Relaxed structures from a DFT study of the reaction OH* + AcOH → OAc* + H2O (surface group's replacement) on hydroxylated hexagonal La2O3(0001), with 10.0 OH per nm²

They can include metastable forms and reference structures, such as a clean host or a free molecule. Learned potentials proposed many of the starting structures, and made any amorphous part.

A slab (C2H16La36O62), relaxed in r2SCAN+rVV10 with the first 45 atoms held:
116
Lattice="11.7859 0 0 -5.893 10.2069 0 0 0 30" pbc="T T F"
O 1.963 1.134 6
O 5.891 1.134 6
O 9.82 1.134 6
O -0.001 4.536 6
O 3.927 4.536 6
O 7.856 4.536 6
O -1.966 7.938 6
O 1.963 7.938 6
O 5.891 7.938 6
La -0.001 2.267 6.603
La 3.928 2.267 6.603
La 7.856 2.267 6.603
La -1.965 5.67 6.603
La 1.963 5.67 6.603
La 5.892 5.67 6.603
La -3.93 9.072 6.603
La -0.001 9.072 6.603
La 3.928 9.072 6.603
O 3.926 0 8.106
O 7.855 0 8.106
O 11.784 0 8.106
O 1.962 3.402 8.106
O 5.891 3.402 8.106
O 9.82 3.402 8.106
O -0.002 6.805 8.106
O 3.926 6.805 8.106
O 7.855 6.805 8.106
La 1.96 1.131 9.585
La 5.888 1.131 9.585
La 9.817 1.131 9.585
La -0.005 4.533 9.585
La 3.924 4.533 9.585
La 7.853 4.533 9.585
La -1.969 7.936 9.585
La 1.96 7.936 9.585
La 5.888 7.936 9.585
O -0.004 2.265 10.241
O 3.924 2.265 10.241
O 7.853 2.265 10.241
O -1.968 5.668 10.241
O 1.96 5.668 10.241
O 5.889 5.668 10.241
O -3.933 9.07 10.241
O -0.004 9.07 10.241
O 3.924 9.07 10.241
O 5.885 1.039 12.022
O 1.89 1.156 12.039
O 9.901 1.166 12.048
O 5.875 7.955 11.957
O 3.965 4.567 12.096
O 7.784 4.557 12.064
O -1.898 7.881 12.099
O 1.942 7.92 12.147
O -0.014 4.567 12.285
La 3.901 2.217 12.682
La 7.867 2.222 12.677
La 2.041 5.635 12.743
La 5.899 5.786 12.724
La -3.933 9.051 12.746
La -0.014 9.072 12.683
La 3.983 9.106 12.731
La 0.004 2.26 12.789
La -2.097 5.654 12.768
O 5.882 2.79 14.189
O 7.701 7.002 14.155
O 2.431 3.205 14.32
O 9.198 3.271 14.337
O 4.041 7.355 14.35
O -5.592 9.81 14.32
O 3.685 0.216 14.385
O 8.128 0.256 14.418
H 5.833 3.673 14.65
O 1.728 5.826 15.107
O 0.004 8.69 15.071
O 5.758 5.173 15.204
O -1.684 5.887 15.179
O -0.14 2.296 15.316
La 5.895 0.82 15.703
La 1.901 1.233 15.661
La 5.929 7.804 15.726
La 8.004 4.718 15.766
La 9.579 1.426 15.927
La 3.637 4.573 15.896
La 2.117 8.003 15.874
La 0 4.555 16.061
La -1.882 7.895 16.192
O 4.119 2.237 16.665
O 7.333 2.557 16.74
O 4.584 9.542 16.84
O -3.729 9.506 17.093
O 7.695 6.632 17.169
O 3.85 6.673 17.227
O -1.923 3.652 17.349
O 0.17 6.861 17.254
O 1.778 10.02 17.302
O 1.784 3.558 17.394
H 4.093 2.142 17.622
H 7.438 2.338 17.671
H 4.119 9.348 17.661
O -1.079 10.001 17.845
H -4.002 9.07 17.906
H -2.055 10.021 17.915
H -3.76 6.79 18.065
H 3.859 6.722 18.187
H 0.212 7.117 18.183
H 1.436 9.941 18.198
H 1.869 3.416 18.339
H -2.129 3.747 18.282
H -0.751 9.387 18.593
O -2.295 7.605 18.875
O -0.4 8.397 19.734
C -1.431 7.67 19.796
H -1.155 5.825 20.801
C -1.616 6.794 21.012
H -2.672 6.623 21.211
H -1.119 7.22 21.881

A slab (C2H16La36O62), relaxed in r2SCAN+rVV10 with the first 45 atoms held:
116
Lattice="11.7859 0 0 -5.893 10.2069 0 0 0 30" pbc="T T F"
O 1.963 1.134 6
O 5.891 1.134 6
O 9.82 1.134 6
O -0.001 4.536 6
O 3.927 4.536 6
O 7.856 4.536 6
O -1.966 7.938 6
O 1.963 7.938 6
O 5.891 7.938 6
La -0.001 2.267 6.603
La 3.928 2.267 6.603
La 7.856 2.267 6.603
La -1.965 5.67 6.603
La 1.963 5.67 6.603
La 5.892 5.67 6.603
La -3.93 9.072 6.603
La -0.001 9.072 6.603
La 3.928 9.072 6.603
O 3.926 0 8.106
O 7.855 0 8.106
O 11.784 0 8.106
O 1.962 3.402 8.106
O 5.891 3.402 8.106
O 9.82 3.402 8.106
O -0.002 6.805 8.106
O 3.926 6.805 8.106
O 7.855 6.805 8.106
La 1.96 1.131 9.585
La 5.888 1.131 9.585
La 9.817 1.131 9.585
La -0.005 4.533 9.585
La 3.924 4.533 9.585
La 7.853 4.533 9.585
La -1.969 7.936 9.585
La 1.96 7.936 9.585
La 5.888 7.936 9.585
O -0.004 2.265 10.241
O 3.924 2.265 10.241
O 7.853 2.265 10.241
O -1.968 5.668 10.241
O 1.96 5.668 10.241
O 5.889 5.668 10.241
O -3.933 9.07 10.241
O -0.004 9.07 10.241
O 3.924 9.07 10.241
O 5.908 1.042 12.007
O 1.898 1.194 12.031
O 9.877 1.164 12.029
O 5.898 7.937 11.951
O 4.006 4.565 12.073
O 7.814 4.567 12.114
O -1.963 7.901 12.118
O 1.885 7.875 12.147
O -0.022 4.569 12.326
La 3.937 2.217 12.694
La 7.875 2.219 12.676
La 2.064 5.622 12.75
La 5.891 5.786 12.728
La -3.999 9.129 12.742
La -0.038 9.068 12.68
La 3.963 9.078 12.703
La 0 2.234 12.794
La -2.069 5.66 12.802
O 5.972 2.699 14.244
O 5.68 9.888 14.207
O 9.324 3.174 14.341
O 2.604 3.283 14.344
O 4.013 7.114 14.254
O -4.035 7.361 14.32
O 8.144 0.051 14.409
O 3.632 0.254 14.364
H 5.902 3.594 14.665
O -0.12 8.586 15.031
O 1.614 5.891 15.137
O 5.944 5.159 15.158
O -1.814 5.793 15.248
O 0.151 2.316 15.321
La 9.917 1.249 15.671
La 2.114 8.065 15.719
La 5.912 0.715 15.806
La 3.718 4.737 15.812
La 5.859 7.782 15.767
La 2.249 1.411 15.913
La 8.058 4.486 15.94
La -2.239 8.009 15.949
La -0.01 4.537 16.046
O 4.499 2.603 16.704
O 7.696 2.094 16.779
O -4.412 9.432 16.771
O 4.14 9.379 16.846
O 7.627 6.522 17.16
O 3.819 6.661 17.229
O -1.763 10.162 17.214
O 1.906 3.61 17.347
O -1.794 3.542 17.396
H 4.369 2.334 17.62
O -0.122 6.817 17.647
O 1.139 9.237 17.582
H 7.853 1.998 17.723
H 0.337 7.702 17.727
H 3.782 9.183 17.717
H -4.082 9.293 17.666
H -3.813 6.787 18.027
H -1.501 9.903 18.12
H 3.789 6.821 18.175
H -0.899 6.94 18.242
H -1.864 3.42 18.346
H 2.08 3.695 18.288
H 0.77 9.455 18.446
O -2.37 7.667 18.785
O -1.119 9.256 19.738
C -2.008 8.388 19.787
H -3.797 8.42 20.953
C -2.749 8.14 21.084
H -2.735 7.076 21.323
H -2.319 8.717 21.898

A slab (C2H16La36O62), relaxed in r2SCAN+rVV10 with the first 45 atoms held:
116
Lattice="11.7859 0 0 -5.893 10.2069 0 0 0 30" pbc="T T F"
O 1.963 1.134 6
O 5.891 1.134 6
O 9.82 1.134 6
O -0.001 4.536 6
O 3.927 4.536 6
O 7.856 4.536 6
O -1.966 7.938 6
O 1.963 7.938 6
O 5.891 7.938 6
La -0.001 2.267 6.603
La 3.928 2.267 6.603
La 7.856 2.267 6.603
La -1.965 5.67 6.603
La 1.963 5.67 6.603
La 5.892 5.67 6.603
La -3.93 9.072 6.603
La -0.001 9.072 6.603
La 3.928 9.072 6.603
O 3.926 0 8.106
O 7.855 0 8.106
O 11.784 0 8.106
O 1.962 3.402 8.106
O 5.891 3.402 8.106
O 9.82 3.402 8.106
O -0.002 6.805 8.106
O 3.926 6.805 8.106
O 7.855 6.805 8.106
La 1.96 1.131 9.585
La 5.888 1.131 9.585
La 9.817 1.131 9.585
La -0.005 4.533 9.585
La 3.924 4.533 9.585
La 7.853 4.533 9.585
La -1.969 7.936 9.585
La 1.96 7.936 9.585
La 5.888 7.936 9.585
O -0.004 2.265 10.241
O 3.924 2.265 10.241
O 7.853 2.265 10.241
O -1.968 5.668 10.241
O 1.96 5.668 10.241
O 5.889 5.668 10.241
O -3.933 9.07 10.241
O -0.004 9.07 10.241
O 3.924 9.07 10.241
O 1.881 1.137 12.033
O 5.874 1.062 12.01
O 9.901 1.202 12.043
O 5.892 7.916 11.987
O 3.951 4.574 12.125
O 7.786 4.597 12.076
O -1.907 7.865 12.135
O 1.938 7.91 12.106
O 0.008 4.55 12.224
La 0.007 9.087 12.644
La 3.888 2.204 12.678
La 7.85 2.231 12.689
La 5.873 5.75 12.72
La -3.945 9.066 12.746
La 3.967 9.135 12.722
La 0.016 2.255 12.827
La -2.03 5.61 12.764
La 2.024 5.661 12.772
O 5.804 2.848 14.178
O 6.042 9.86 14.239
O 8.157 0.288 14.346
O 2.449 3.092 14.323
O 9.134 3.313 14.34
O 3.982 7.301 14.277
O 3.605 0.105 14.41
O -3.966 7.18 14.439
H 5.907 3.69 14.687
O 0.09 8.695 14.954
O -1.568 5.834 15.139
O 1.751 5.739 15.177
O 5.871 5.254 15.264
O -0.108 2.351 15.393
La 1.9 1.246 15.717
La 5.823 7.856 15.65
La 5.894 0.816 15.765
La 3.697 4.528 15.845
La 8.119 4.779 15.808
La 9.579 1.445 15.895
La -1.913 8.028 15.872
La 2.1 7.973 15.901
La 0.021 4.624 16.371
O 7.297 2.591 16.643
O 4.126 2.196 16.683
O 4.47 9.518 16.834
O -4.095 9.085 16.974
O 3.923 6.615 17.185
O 0.183 6.997 17.221
O 9.705 3.554 17.321
O 1.786 10.003 17.298
O 1.991 3.434 17.428
H 3.727 2.379 17.543
O -1.069 9.668 17.509
H 7.523 2.514 17.576
H 3.923 9.428 17.623
O -3.13 6.465 17.777
H -4.37 9.353 17.858
H -3.584 7.278 18.041
H 1.129 9.883 17.997
H 3.919 6.688 18.143
H -0.035 7.371 18.08
H -1.7 10.128 18.067
H -1.753 3.728 18.214
H 1.627 3.624 18.304
H -2.46 6.225 18.547
O -0.107 4.537 18.995
O -1.555 6.102 19.689
C -0.52 5.398 19.825
H 1.244 6.105 20.779
C 0.313 5.611 21.069
H 0.583 4.649 21.506
H -0.207 6.229 21.797

A slab (C2H16La36O62), relaxed in r2SCAN+rVV10 with the first 45 atoms held:
116
Lattice="11.7859 0 0 -5.893 10.2069 0 0 0 30" pbc="T T F"
O 1.963 1.134 6
O 5.892 1.134 6
O 9.82 1.134 6
O -0.001 4.536 6
O 3.927 4.536 6
O 7.856 4.536 6
O -1.966 7.938 6
O 1.963 7.938 6
O 5.892 7.938 6
La -0.001 2.267 6.603
La 3.928 2.267 6.603
La 7.856 2.267 6.603
La -1.965 5.67 6.603
La 1.963 5.67 6.603
La 5.892 5.67 6.603
La -3.93 9.072 6.603
La -0.001 9.072 6.603
La 3.928 9.072 6.603
O 3.926 0 8.106
O 7.855 0 8.106
O 11.784 0 8.106
O 1.962 3.402 8.106
O 5.891 3.402 8.106
O 9.82 3.402 8.106
O -0.002 6.805 8.106
O 3.926 6.805 8.106
O 7.855 6.805 8.106
La 1.96 1.131 9.585
La 5.888 1.131 9.585
La 9.817 1.131 9.585
La -0.005 4.533 9.585
La 3.924 4.533 9.585
La 7.853 4.533 9.585
La -1.969 7.936 9.585
La 1.96 7.936 9.585
La 5.888 7.936 9.585
O -0.004 2.265 10.241
O 3.924 2.265 10.241
O 7.853 2.265 10.241
O -1.968 5.668 10.241
O 1.96 5.668 10.241
O 5.889 5.668 10.241
O -3.933 9.07 10.241
O -0.004 9.07 10.241
O 3.924 9.07 10.241
O 5.886 1.039 12.022
O 1.891 1.157 12.039
O 9.901 1.166 12.048
O 5.876 7.955 11.956
O 3.966 4.567 12.095
O 7.787 4.558 12.063
O -1.9 7.881 12.098
O 1.94 7.92 12.148
O -0.015 4.567 12.288
La 3.902 2.217 12.682
La 7.868 2.222 12.678
La 2.041 5.635 12.74
La 5.901 5.785 12.722
La -3.934 9.052 12.745
La -0.016 9.072 12.682
La 3.984 9.107 12.732
La 0.004 2.258 12.791
La -2.097 5.655 12.771
O 5.883 2.79 14.189
O 7.703 7.006 14.155
O 2.432 3.205 14.318
O 9.197 3.269 14.339
O 4.04 7.353 14.349
O -5.603 9.814 14.312
O 3.684 0.22 14.385
O 8.13 0.251 14.42
H 5.836 3.672 14.65
O 1.726 5.825 15.105
O 0 8.69 15.071
O 5.763 5.173 15.202
O -1.686 5.886 15.187
O -0.138 2.3 15.319
La 5.895 0.82 15.703
La 1.904 1.24 15.662
La 5.93 7.807 15.722
La 8.004 4.716 15.775
La 9.583 1.423 15.927
La 3.639 4.577 15.89
La 2.116 8.003 15.869
La 0.003 4.556 16.065
La -1.882 7.895 16.198
O 4.122 2.242 16.661
O 7.336 2.553 16.743
O 4.593 9.547 16.847
O -3.728 9.51 17.095
O 7.685 6.633 17.172
O 3.86 6.676 17.217
O 0.185 6.868 17.257
O 1.776 10.011 17.304
O -1.921 3.65 17.353
O 1.791 3.564 17.394
H 4.102 2.148 17.618
H 7.438 2.327 17.673
H 4.127 9.343 17.665
O -1.09 10.011 17.842
H -4.016 9.077 17.904
H -2.067 10.028 17.904
H -3.765 6.791 18.067
H 3.864 6.715 18.177
H 0.23 7.132 18.184
H 1.439 9.924 18.201
H 1.88 3.414 18.337
H -2.126 3.738 18.287
H -0.763 9.4 18.594
O -2.286 7.587 18.864
O -0.41 8.414 19.733
C -1.43 7.671 19.791
H -1.152 5.83 20.802
C -1.612 6.8 21.011
H -2.668 6.629 21.213
H -1.114 7.229 21.877

A slab (C2H14La36O61), relaxed in r2SCAN+rVV10 with the first 45 atoms held:
113
Lattice="11.7859 0 0 -5.893 10.2069 0 0 0 30" pbc="T T F"
O 1.963 1.134 6
O 5.891 1.134 6
O 9.82 1.134 6
O -0.001 4.536 6
O 3.927 4.536 6
O 7.856 4.536 6
O -1.966 7.938 6
O 1.963 7.938 6
O 5.891 7.938 6
La -0.001 2.267 6.603
La 3.928 2.267 6.603
La 7.856 2.267 6.603
La -1.965 5.67 6.603
La 1.963 5.67 6.603
La 5.892 5.67 6.603
La -3.93 9.072 6.603
La -0.001 9.072 6.603
La 3.928 9.072 6.603
O 3.926 0 8.106
O 7.855 0 8.106
O 11.784 0 8.106
O 1.962 3.402 8.106
O 5.891 3.402 8.106
O 9.82 3.402 8.106
O -0.002 6.805 8.106
O 3.926 6.805 8.106
O 7.855 6.805 8.106
La 1.96 1.131 9.585
La 5.888 1.131 9.585
La 9.817 1.131 9.585
La -0.005 4.533 9.585
La 3.924 4.533 9.585
La 7.853 4.533 9.585
La -1.969 7.936 9.585
La 1.96 7.936 9.585
La 5.888 7.936 9.585
O -0.004 2.265 10.241
O 3.924 2.265 10.241
O 7.853 2.265 10.241
O -1.968 5.668 10.241
O 1.96 5.668 10.241
O 5.889 5.668 10.241
O -3.933 9.07 10.241
O -0.004 9.07 10.241
O 3.924 9.07 10.241
O 5.892 1.044 12.023
O 1.895 1.173 12.043
O 9.884 1.166 12.038
O 5.897 7.927 11.962
O 3.997 4.574 12.077
O 7.805 4.577 12.088
O -1.947 7.903 12.136
O 1.904 7.885 12.118
O -0.014 4.562 12.26
La 3.915 2.227 12.686
La 7.872 2.224 12.664
La 2.05 5.631 12.749
La 5.889 5.774 12.725
La -0.008 9.066 12.664
La 3.961 9.082 12.737
La 0.002 2.242 12.806
La -2.055 5.64 12.762
La -4.002 9.112 12.755
O 5.934 2.816 14.183
O 5.755 9.871 14.193
O 9.277 3.216 14.313
O 2.553 3.284 14.306
O 4.025 7.144 14.285
O -4.019 7.3 14.345
O 8.101 0.162 14.403
O 3.655 0.27 14.448
H 5.907 3.682 14.668
O -0.068 8.678 15.029
O 1.636 5.888 15.115
O 5.939 5.209 15.235
O -1.749 5.82 15.168
O 0.068 2.356 15.337
La 5.918 0.812 15.688
La 9.823 1.327 15.714
La 5.858 7.804 15.736
La 3.704 4.733 15.79
La 2.133 1.44 15.888
La 8.089 4.57 15.892
La -2.123 7.979 15.911
La 2.015 8.036 15.912
La 0.003 4.627 16.158
O 7.614 2.293 16.728
O 4.41 2.506 16.655
O -4.23 9.356 16.683
O 4.227 9.412 16.835
O 1.945 3.686 17.346
O 7.911 6.574 17.291
O 3.846 6.658 17.256
O -0.036 6.925 17.308
O -1.793 3.53 17.381
O 1.379 9.842 17.486
H 7.635 1.786 17.552
H 4.178 2.412 17.585
H -4.236 9.379 17.645
O -1.497 9.896 17.622
H 3.839 9.293 17.708
H 0.634 9.504 17.997
H 9.636 3.334 18.249
H 2.116 3.375 18.239
H 3.831 6.693 18.216
H 7.89 6.625 18.25
H -0.029 7.041 18.262
O 2.856 1.032 18.523
C 3.797 0.213 18.622
C -1.599 10.009 19.989
H 5.34 0.104 20.091
H -1.622 8.921 20.075
H 3.702 0.253 20.782

A slab (C2H14La36O61), relaxed in r2SCAN+rVV10 with the first 45 atoms held:
113
Lattice="11.7859 0 0 -5.893 10.2069 0 0 0 30" pbc="T T F"
O 1.963 1.134 6
O 5.891 1.134 6
O 9.82 1.134 6
O -0.001 4.536 6
O 3.927 4.536 6
O 7.856 4.536 6
O -1.966 7.938 6
O 1.963 7.938 6
O 5.891 7.938 6
La -0.001 2.267 6.603
La 3.928 2.267 6.603
La 7.856 2.267 6.603
La -1.965 5.67 6.603
La 1.963 5.67 6.603
La 5.892 5.67 6.603
La -3.93 9.072 6.603
La -0.001 9.072 6.603
La 3.928 9.072 6.603
O 3.926 0 8.106
O 7.855 0 8.106
O 11.784 0 8.106
O 1.962 3.402 8.106
O 5.891 3.402 8.106
O 9.82 3.402 8.106
O -0.002 6.805 8.106
O 3.926 6.805 8.106
O 7.855 6.805 8.106
La 1.96 1.131 9.585
La 5.888 1.131 9.585
La 9.817 1.131 9.585
La -0.005 4.533 9.585
La 3.924 4.533 9.585
La 7.853 4.533 9.585
La -1.969 7.936 9.585
La 1.96 7.936 9.585
La 5.888 7.936 9.585
O -0.004 2.265 10.241
O 3.924 2.265 10.241
O 7.853 2.265 10.241
O -1.968 5.668 10.241
O 1.96 5.668 10.241
O 5.889 5.668 10.241
O -3.933 9.07 10.241
O -0.004 9.07 10.241
O 3.924 9.07 10.241
O 5.881 1.042 12.018
O 1.897 1.162 12.042
O 9.889 1.17 12.042
O 5.882 7.936 11.955
O 3.973 4.569 12.096
O 7.783 4.571 12.077
O -1.911 7.886 12.112
O 1.933 7.91 12.135
O -0.005 4.566 12.281
La 3.907 2.22 12.674
La 7.862 2.225 12.674
La 5.89 5.785 12.729
La -3.963 9.072 12.749
La -0.006 9.069 12.672
La 3.994 9.106 12.748
La -0.004 2.243 12.797
La -2.074 5.645 12.753
La 2.047 5.645 12.752
O 5.877 2.785 14.192
O 6.031 9.849 14.216
O 2.475 3.208 14.32
O 9.218 3.262 14.327
O -4.053 7.112 14.255
O 4.017 7.293 14.328
O 3.666 0.172 14.418
O 8.101 0.269 14.404
H 5.857 3.663 14.659
O 1.714 5.822 15.137
O -1.689 5.883 15.141
O 0.015 8.679 15.053
O 5.81 5.182 15.209
O -0.097 2.319 15.325
La 5.91 0.806 15.7
La 1.947 1.296 15.703
La 5.913 7.811 15.746
La 8.034 4.715 15.79
La 9.619 1.419 15.866
La 3.664 4.595 15.874
La 2.101 7.996 15.906
La -2.002 7.971 16.011
La -0.015 4.589 16.093
O 4.171 2.28 16.668
O 7.38 2.523 16.718
O -4.093 9.366 16.825
O 4.372 9.449 16.768
O 3.861 6.618 17.251
O 7.796 6.57 17.253
O 0.066 6.878 17.277
O 1.8 3.528 17.372
O -1.905 3.612 17.359
O 1.736 9.988 17.366
H 4.132 2.079 17.608
H 7.508 2.257 17.634
H 3.887 9.383 17.599
H -3.972 9.077 17.735
O -1.126 9.966 17.774
H -3.736 6.852 18.136
H 1.137 9.919 18.116
H 3.917 6.717 18.204
H -0.101 6.987 18.218
H 1.959 3.428 18.314
H 9.623 3.669 18.282
O -2.192 8.269 18.719
C -1.551 9.343 18.796
H 4.91 0.765 20.103
C -1.237 9.915 20.16
H -0.379 9.377 20.571
H -2.073 9.756 20.84

A slab (C2H14La36O61), relaxed in r2SCAN+rVV10 with the first 45 atoms held:
113
Lattice="11.7859 0 0 -5.893 10.2069 0 0 0 30" pbc="T T F"
O 1.963 1.134 6
O 5.891 1.134 6
O 9.82 1.134 6
O -0.001 4.536 6
O 3.927 4.536 6
O 7.856 4.536 6
O -1.966 7.938 6
O 1.963 7.938 6
O 5.891 7.938 6
La -0.001 2.267 6.603
La 3.928 2.267 6.603
La 7.856 2.267 6.603
La -1.965 5.67 6.603
La 1.963 5.67 6.603
La 5.892 5.67 6.603
La -3.93 9.072 6.603
La -0.001 9.072 6.603
La 3.928 9.072 6.603
O 3.926 0 8.106
O 7.855 0 8.106
O 11.784 0 8.106
O 1.962 3.402 8.106
O 5.891 3.402 8.106
O 9.82 3.402 8.106
O -0.002 6.805 8.106
O 3.926 6.805 8.106
O 7.855 6.805 8.106
La 1.96 1.131 9.585
La 5.888 1.131 9.585
La 9.817 1.131 9.585
La -0.005 4.533 9.585
La 3.924 4.533 9.585
La 7.853 4.533 9.585
La -1.969 7.936 9.585
La 1.96 7.936 9.585
La 5.888 7.936 9.585
O -0.004 2.265 10.241
O 3.924 2.265 10.241
O 7.853 2.265 10.241
O -1.968 5.668 10.241
O 1.96 5.668 10.241
O 5.889 5.668 10.241
O -3.933 9.07 10.241
O -0.004 9.07 10.241
O 3.924 9.07 10.241
O 5.879 1.052 12.01
O 1.894 1.162 12.041
O 9.889 1.176 12.039
O 5.887 7.923 11.961
O 3.974 4.572 12.102
O 7.783 4.578 12.082
O -1.909 7.888 12.132
O 1.929 7.905 12.134
O -0.002 4.552 12.257
La 3.903 2.218 12.679
La 7.861 2.221 12.683
La -2.054 5.633 12.736
La 2.036 5.642 12.75
La 5.885 5.773 12.725
La -3.972 9.085 12.745
La 0.004 9.084 12.667
La 3.992 9.113 12.748
La -0.006 2.232 12.819
O 5.867 2.784 14.189
O 5.993 9.855 14.178
O 2.478 3.214 14.319
O 9.198 3.265 14.342
O -4.016 7.159 14.322
O 4.007 7.289 14.333
O 3.647 0.172 14.435
O 8.11 0.276 14.393
H 5.87 3.644 14.68
O 0.026 8.718 15.038
O 1.701 5.833 15.139
O -1.652 5.877 15.104
O 5.835 5.209 15.227
O -0.094 2.333 15.359
La 5.892 7.833 15.734
La 5.902 0.827 15.761
La 1.961 1.34 15.752
La 8.061 4.745 15.786
La 9.595 1.425 15.896
La 3.668 4.625 15.853
La -2.034 8.005 15.883
La 2.082 8.007 15.896
La -0.016 4.61 16.152
O 4.154 2.316 16.672
O 7.377 2.566 16.714
O -4.119 9.365 16.78
O 4.441 9.486 16.796
O 3.861 6.646 17.246
O -3.834 6.648 17.313
O 0.018 6.903 17.277
O 1.801 9.995 17.32
O 1.811 3.582 17.385
O -1.92 3.65 17.38
H 4.399 2.199 17.602
H 3.897 9.393 17.587
H 7.279 2.397 17.658
H -4.032 9.06 17.687
O -1.354 9.672 17.676
H 7.318 0.08 18.156
H 3.882 6.727 18.203
H -0.011 7.163 18.202
H 2.142 3.393 18.266
H 9.578 3.622 18.295
H -3.792 6.568 18.27
C 4.922 0.009 18.759
O 5.577 1.075 18.792
H -2.038 8.723 19.91
C -1.304 9.514 20.057
H -0.386 9.074 20.456
H 4.235 0.027 20.793

A slab (C2H14La36O61), relaxed in r2SCAN+rVV10 with the first 45 atoms held:
113
Lattice="11.7859 0 0 -5.893 10.2069 0 0 0 30" pbc="T T F"
O 1.963 1.134 6
O 5.892 1.134 6
O 9.82 1.134 6
O -0.001 4.536 6
O 3.927 4.536 6
O 7.856 4.536 6
O -1.966 7.938 6
O 1.963 7.938 6
O 5.892 7.938 6
La -0.001 2.267 6.603
La 3.928 2.267 6.603
La 7.856 2.267 6.603
La -1.965 5.67 6.603
La 1.963 5.67 6.603
La 5.892 5.67 6.603
La -3.93 9.072 6.603
La -0.001 9.072 6.603
La 3.928 9.072 6.603
O 3.926 0 8.106
O 7.855 0 8.106
O 11.784 0 8.106
O 1.962 3.402 8.106
O 5.891 3.402 8.106
O 9.82 3.402 8.106
O -0.002 6.805 8.106
O 3.926 6.805 8.106
O 7.855 6.805 8.106
La 1.96 1.131 9.585
La 5.888 1.131 9.585
La 9.817 1.131 9.585
La -0.005 4.533 9.585
La 3.924 4.533 9.585
La 7.853 4.533 9.585
La -1.969 7.936 9.585
La 1.96 7.936 9.585
La 5.888 7.936 9.585
O -0.004 2.265 10.241
O 3.924 2.265 10.241
O 7.853 2.265 10.241
O -1.968 5.668 10.241
O 1.96 5.668 10.241
O 5.889 5.668 10.241
O -3.933 9.07 10.241
O -0.004 9.07 10.241
O 3.924 9.07 10.241
O 5.892 1.044 12.022
O 1.894 1.173 12.043
O 9.884 1.166 12.038
O 5.897 7.929 11.962
O 3.999 4.573 12.075
O 7.806 4.577 12.088
O -1.948 7.904 12.136
O 1.902 7.884 12.118
O -0.015 4.562 12.26
La 3.916 2.226 12.686
La 7.872 2.224 12.663
La 2.052 5.631 12.75
La 5.889 5.776 12.727
La -0.008 9.066 12.665
La 3.958 9.08 12.737
La 0.001 2.245 12.803
La -2.056 5.639 12.766
La -4.002 9.112 12.754
O 5.936 2.814 14.185
O 5.742 9.872 14.201
O 9.277 3.214 14.313
O 2.558 3.286 14.306
O 4.027 7.136 14.28
O -4.02 7.31 14.347
O 8.102 0.153 14.397
O 3.657 0.276 14.447
H 5.909 3.682 14.666
O -0.073 8.675 15.029
O 1.633 5.887 15.115
O 5.944 5.206 15.234
O -1.757 5.814 15.174
O 0.074 2.359 15.332
La 5.916 0.81 15.689
La 9.834 1.316 15.701
La 5.855 7.805 15.737
La 3.706 4.733 15.789
La 2.137 1.444 15.888
La 8.088 4.555 15.902
La -2.129 7.975 15.914
La 2.009 8.034 15.913
La 0.002 4.626 16.161
O 7.626 2.274 16.728
O 4.415 2.507 16.659
O -4.234 9.359 16.685
O 4.221 9.411 16.84
O 1.946 3.685 17.345
O 7.905 6.571 17.29
O 3.845 6.657 17.256
O -0.038 6.922 17.309
O -1.789 3.525 17.383
H 7.644 1.753 17.544
O 1.367 9.833 17.489
H 4.18 2.41 17.588
H -4.249 9.384 17.647
O -1.504 9.893 17.623
H 3.835 9.289 17.714
H 0.618 9.495 17.996
H 9.639 3.309 18.247
H 2.116 3.374 18.238
H 7.884 6.626 18.249
H 3.827 6.693 18.215
H -0.029 7.043 18.263
O 2.853 1.033 18.521
C 3.779 0.199 18.622
C -1.652 9.958 19.99
H 5.293 0.016 20.114
H -1.713 8.87 20.057
H 3.649 0.207 20.78
